## F6 Fr3 Yb1 in #166
DFT-r2SCAN results
E(VB) − E(VB−1) in the spin channel of the valence-band maximum: 0.00 eV
energy distance to the opposite-spin VBM: 0.96 eV